Relaxed structures from a DFT study of Re at the coincidence interface of Mo(110) with β-Si3N4(0001)

They can include metastable forms and reference structures, such as a clean host or a free molecule. Learned potentials proposed many of the starting structures, and made any amorphous part.

A slab (Mo90N64ReSi48), relaxed in r2SCAN with the first 43 atoms held:
203
Lattice="0 7.7175 0 -13.6428 0 0 0 0 36.51" pbc="T T F"
N -2.222 1.028 15.489
N -11.529 1.501 15.456
N -6.637 1.457 15.515
Si -1.19 2.458 15.539
N -9.056 4.964 15.523
N -4.761 5.199 15.489
N -13.46 5.405 15.544
Si -8.401 1.648 15.637
Si -4.013 3.615 15.604
N -2.261 3.849 15.639
Si -1.586 5.47 15.646
Si -10.848 7.625 15.613
Si -7.99 6.339 15.655
N -9.079 0.025 15.752
Si -12.052 2.371 16.849
Si -2.784 0.249 16.934
Si -5.623 1.343 16.92
N -0.108 2.521 16.851
Si -5.175 6.053 16.932
N -4.514 7.683 16.855
N -8.998 2.539 17.006
N -4.45 2.666 16.996
N -11.335 4.028 17.02
Si -9.538 4.213 17.011
Si -12.49 5.491 16.966
N -6.906 6.341 17.044
N -11.491 6.929 17.059
N -2.11 6.243 17.164
Mo -10.009 7.399 18.808
Mo -0.08 2.378 18.908
Mo -10.734 2.497 18.911
Mo -8.019 2.453 18.875
Mo -2.741 2.455 18.899
Mo -0.84 5.131 18.929
Mo -3.559 5.167 18.913
Mo -12.633 7.645 18.93
Mo -7.268 7.608 18.887
Mo -5.392 2.706 18.978
Mo -6.336 5.132 18.998
Mo -1.684 7.586 19.049
Mo -4.545 7.692 19.109
Mo -11.815 4.852 19.179
Mo -9.018 5.067 19.243
N -1.359 7.249 5.971
N -2.352 4.24 6.57
N -9.197 0.066 6.735
Re -0.669 0.932 6.837
Si -0.88 3.305 6.82
N -4.886 5.394 6.848
N -11.956 1.233 6.941
N -6.658 1.444 6.895
N -9.156 4.966 6.934
Si -1.51 5.793 6.912
Si -8.236 1.485 7.147
Si -3.968 4.096 7.077
N -0.018 4.904 7.056
Si -8.307 6.305 7.181
Si -10.897 7.711 7.166
N -4.492 0.14 8.212
Si -5.577 1.517 8.204
Si -5.264 6.245 8.226
Si -2.675 0.332 8.293
Si -12.114 2.235 8.34
N -4.463 2.921 8.254
N -11.384 3.813 8.265
Si -9.633 4.075 8.28
Si -12.491 5.161 8.318
N -8.97 2.425 8.357
N -0.233 2.457 8.397
N -7.08 6.424 8.363
N -2.081 6.38 8.437
N -11.392 6.603 8.356
N -6.584 1.532 9.738
N -2.282 3.914 9.732
N -4.829 5.342 9.738
N -9.118 0.002 9.756
N -2.299 1.098 9.836
N -11.636 1.378 9.79
Si -8.352 1.628 9.824
Si -1.264 2.484 9.814
Si -4.053 3.751 9.766
N -9.102 4.872 9.786
N -13.418 5.308 9.813
Si -1.549 5.509 9.818
Si -8.053 6.295 9.836
Si -10.883 7.507 9.845
N -4.575 0.042 11.204
Si -2.817 0.219 11.226
Si -5.607 1.469 11.186
Si -12.121 2.269 11.216
N -8.872 2.463 11.248
N -0.236 2.458 11.229
N -4.552 2.883 11.195
N -11.387 3.87 11.214
Si -9.625 4.061 11.235
Si -5.287 6.152 11.203
Si -12.44 5.283 11.253
N -7.062 6.309 11.254
N -2.045 6.344 11.264
N -11.364 6.687 11.277
N -11.61 1.431 12.645
N -6.6 1.482 12.641
N -4.805 5.278 12.639
N -9.088 0.024 12.716
N -2.286 1.041 12.666
Si -8.36 1.634 12.707
Si -1.234 2.456 12.666
Si -4.038 3.689 12.667
N -2.277 3.874 12.67
N -9.098 4.904 12.669
N -13.429 5.344 12.692
Si -1.561 5.484 12.709
Si -8.042 6.319 12.717
Si -10.845 7.561 12.713
N -4.565 0.006 14.109
Si -2.804 0.191 14.091
Si -5.609 1.433 14.086
Si -12.102 2.322 14.058
N -8.866 2.48 14.142
N -0.22 2.458 14.073
N -4.528 2.822 14.102
N -11.381 3.931 14.13
Si -9.604 4.087 14.13
Si -12.431 5.349 14.128
Si -5.28 6.108 14.096
N -7.042 6.314 14.147
N -2.074 6.306 14.159
N -11.357 6.75 14.163
Mo -11.742 1.159 21.086
Mo -9.005 1.204 21.109
Mo -1.76 3.778 21.105
Mo -13.569 6.319 21.148
Mo -6.295 1.243 21.184
Mo -3.563 1.247 21.162
Mo -0.848 1.195 21.207
Mo -12.67 3.711 21.193
Mo -7.191 3.772 21.231
Mo -4.475 3.815 21.184
Mo -10.841 6.349 21.189
Mo -2.663 6.34 21.179
Mo -8.095 6.416 21.231
Mo -5.405 6.363 21.187
Mo -9.904 3.728 21.253
Mo -13.575 2.468 23.394
Mo -10.842 2.472 23.404
Mo -8.108 2.483 23.422
Mo -5.375 2.496 23.407
Mo -2.658 2.501 23.402
Mo -11.761 5.058 23.41
Mo -9.031 5.067 23.43
Mo -6.301 5.062 23.419
Mo -3.566 5.07 23.401
Mo -0.837 5.054 23.394
Mo -12.656 7.622 23.406
Mo -9.945 7.64 23.399
Mo -7.207 7.646 23.4
Mo -4.475 7.643 23.413
Mo -1.749 7.635 23.392
Mo -11.756 1.2 25.629
Mo -9.026 1.205 25.642
Mo -6.296 1.21 25.641
Mo -3.564 1.208 25.629
Mo -0.838 1.205 25.624
Mo -12.663 3.774 25.631
Mo -9.937 3.775 25.634
Mo -7.204 3.779 25.643
Mo -4.475 3.782 25.641
Mo -1.747 3.776 25.627
Mo -13.576 6.348 25.629
Mo -10.845 6.351 25.643
Mo -8.118 6.355 25.645
Mo -5.385 6.359 25.639
Mo -2.655 6.35 25.633
Mo -13.575 2.491 27.87
Mo -10.847 2.494 27.879
Mo -8.12 2.493 27.879
Mo -5.385 2.491 27.878
Mo -2.657 2.491 27.873
Mo -11.757 5.063 27.873
Mo -9.026 5.068 27.882
Mo -6.297 5.065 27.88
Mo -3.568 5.064 27.875
Mo -0.84 5.064 27.875
Mo -12.666 7.638 27.875
Mo -9.94 7.637 27.878
Mo -7.207 7.64 27.881
Mo -4.478 7.636 27.877
Mo -1.751 7.636 27.874
Mo -11.76 1.208 30.003
Mo -9.029 1.209 30.005
Mo -6.297 1.206 30.003
Mo -3.565 1.208 30.005
Mo -0.841 1.209 30.003
Mo -12.664 3.78 30.005
Mo -9.941 3.779 30.005
Mo -7.206 3.781 30.004
Mo -4.474 3.78 30.003
Mo -1.746 3.78 29.999
Mo -13.576 6.351 30.002
Mo -10.847 6.354 30.006
Mo -8.12 6.35 30.005
Mo -5.387 6.353 30.004
Mo -2.658 6.354 30.001

A slab (Mo90N64ReSi48, net moment 1 μB), relaxed in r2SCAN with the first 43 atoms held:
203
Lattice="0 7.7175 0 -13.6428 0 0 0 0 36.51" pbc="T T F"
N -2.222 1.028 15.489
N -11.529 1.501 15.456
N -6.637 1.457 15.515
Si -1.19 2.458 15.539
N -9.056 4.964 15.523
N -4.761 5.199 15.489
N -13.46 5.405 15.544
Si -8.401 1.648 15.637
Si -4.013 3.615 15.604
N -2.261 3.849 15.639
Si -1.586 5.47 15.646
Si -10.848 7.625 15.613
Si -7.99 6.339 15.655
N -9.079 0.025 15.752
Si -12.052 2.371 16.849
Si -2.784 0.249 16.934
Si -5.623 1.343 16.92
N -0.108 2.521 16.851
Si -5.175 6.053 16.932
N -4.514 7.683 16.855
N -8.998 2.539 17.006
N -4.45 2.666 16.996
N -11.335 4.028 17.02
Si -9.538 4.213 17.011
Si -12.49 5.491 16.966
N -6.906 6.341 17.044
N -11.491 6.929 17.059
N -2.11 6.243 17.164
Mo -10.009 7.399 18.808
Mo -0.08 2.378 18.908
Mo -10.734 2.497 18.911
Mo -8.019 2.453 18.875
Mo -2.741 2.455 18.899
Mo -0.84 5.131 18.929
Mo -3.559 5.167 18.913
Mo -12.633 7.645 18.93
Mo -7.268 7.608 18.887
Mo -5.392 2.706 18.978
Mo -6.336 5.132 18.998
Mo -1.684 7.586 19.049
Mo -4.545 7.692 19.109
Mo -11.815 4.852 19.179
Mo -9.018 5.067 19.243
N -1.381 7.235 5.949
N -2.343 4.239 6.581
N -9.189 0.064 6.734
Re -0.693 0.922 6.827
Si -0.861 3.307 6.817
N -11.925 1.253 6.929
N -6.655 1.445 6.896
N -9.153 4.964 6.935
N -4.887 5.384 6.853
Si -1.504 5.797 6.91
Si -8.232 1.484 7.145
Si -3.958 4.093 7.079
N -0.008 4.913 7.053
Si -10.889 0.003 7.165
Si -8.302 6.302 7.179
N -4.496 0.136 8.217
Si -5.574 1.517 8.204
Si -5.264 6.24 8.226
Si -2.68 0.326 8.291
Si -12.116 2.238 8.331
N -4.458 2.918 8.258
N -11.382 3.817 8.271
Si -9.633 4.075 8.279
Si -12.488 5.167 8.315
N -8.965 2.425 8.357
N -0.233 2.469 8.397
N -7.079 6.422 8.365
N -2.083 6.376 8.44
N -11.389 6.611 8.355
N -6.584 1.532 9.741
N -2.281 3.912 9.742
N -4.829 5.339 9.741
N -9.117 0.003 9.76
N -2.298 1.096 9.836
N -11.637 1.381 9.789
Si -8.351 1.629 9.823
Si -1.262 2.483 9.809
Si -4.051 3.749 9.767
N -9.101 4.872 9.788
N -13.416 5.313 9.814
Si -1.55 5.508 9.816
Si -8.053 6.296 9.836
Si -10.884 7.511 9.842
N -4.575 0.041 11.208
Si -2.815 0.218 11.223
Si -5.606 1.468 11.186
Si -12.121 2.27 11.213
N -0.236 2.458 11.231
N -4.551 2.881 11.199
N -11.386 3.871 11.219
Si -9.626 4.062 11.234
Si -5.287 6.151 11.202
N -8.871 2.464 11.25
Si -12.439 5.284 11.25
N -7.062 6.31 11.256
N -2.045 6.343 11.267
N -11.363 6.689 11.278
N -11.609 1.432 12.645
N -6.6 1.482 12.644
N -4.805 5.277 12.641
N -9.088 0.025 12.722
N -2.285 1.04 12.667
Si -8.36 1.635 12.706
Si -1.234 2.456 12.664
Si -4.037 3.688 12.667
N -2.276 3.874 12.677
N -9.098 4.905 12.671
N -13.428 5.345 12.693
Si -1.561 5.484 12.708
Si -8.042 6.319 12.716
Si -10.845 7.562 12.711
N -4.565 0.006 14.114
Si -2.804 0.19 14.088
Si -5.608 1.433 14.083
Si -12.102 2.322 14.055
N -8.865 2.48 14.145
N -0.22 2.458 14.075
N -4.528 2.822 14.106
N -11.381 3.931 14.135
Si -9.605 4.087 14.127
Si -12.43 5.35 14.125
Si -5.281 6.109 14.094
N -7.042 6.315 14.15
N -2.074 6.305 14.162
N -11.357 6.751 14.165
Mo -11.742 1.159 21.086
Mo -9.006 1.203 21.109
Mo -1.76 3.777 21.105
Mo -13.569 6.319 21.148
Mo -6.295 1.242 21.183
Mo -3.564 1.246 21.162
Mo -0.848 1.194 21.208
Mo -12.67 3.711 21.193
Mo -7.191 3.771 21.232
Mo -4.476 3.815 21.184
Mo -10.842 6.348 21.19
Mo -2.663 6.34 21.179
Mo -8.095 6.415 21.231
Mo -5.405 6.362 21.187
Mo -9.904 3.727 21.253
Mo -13.575 2.467 23.394
Mo -10.842 2.471 23.404
Mo -8.108 2.482 23.422
Mo -5.375 2.495 23.407
Mo -2.658 2.501 23.402
Mo -11.761 5.057 23.41
Mo -9.031 5.066 23.43
Mo -6.301 5.061 23.419
Mo -3.567 5.069 23.401
Mo -0.838 5.053 23.394
Mo -12.657 7.621 23.406
Mo -9.945 7.639 23.399
Mo -7.207 7.645 23.4
Mo -4.475 7.642 23.413
Mo -1.75 7.635 23.392
Mo -11.757 1.199 25.629
Mo -9.026 1.204 25.642
Mo -6.297 1.209 25.641
Mo -3.565 1.207 25.629
Mo -0.839 1.204 25.624
Mo -12.664 3.773 25.632
Mo -9.938 3.773 25.634
Mo -7.205 3.778 25.643
Mo -4.476 3.781 25.641
Mo -1.748 3.775 25.627
Mo -13.577 6.347 25.629
Mo -10.846 6.35 25.643
Mo -2.656 6.349 25.633
Mo -8.119 6.354 25.645
Mo -5.386 6.358 25.639
Mo -13.575 2.489 27.871
Mo -10.848 2.493 27.879
Mo -8.12 2.492 27.879
Mo -5.385 2.49 27.878
Mo -2.657 2.49 27.873
Mo -11.758 5.062 27.873
Mo -9.027 5.067 27.882
Mo -6.297 5.063 27.88
Mo -3.568 5.063 27.875
Mo -0.84 5.063 27.875
Mo -12.667 7.637 27.875
Mo -9.941 7.636 27.878
Mo -7.208 7.639 27.881
Mo -4.479 7.634 27.877
Mo -1.752 7.635 27.874
Mo -11.761 1.206 30.003
Mo -9.03 1.208 30.005
Mo -6.298 1.204 30.003
Mo -3.566 1.207 30.005
Mo -0.841 1.207 30.003
Mo -12.665 3.779 30.005
Mo -9.941 3.777 30.005
Mo -7.206 3.779 30.004
Mo -4.474 3.779 30.003
Mo -1.747 3.779 29.999
Mo -13.577 6.35 30.002
Mo -8.121 6.349 30.005
Mo -10.848 6.353 30.007
Mo -5.388 6.351 30.004
Mo -2.659 6.352 30.001
